Formula & Space group & Case & Theory & Density of states at the Fermi level [states/(eV atom)] \\
\hline
cubic TiC (titanium carbide) & Fm-3m, No. 225 & random substitution of carbon by hydrogen, 24% of C sites, equivalent to 12.0 per 100 total lattice sites & DFT-PBEsol & 0.35 \\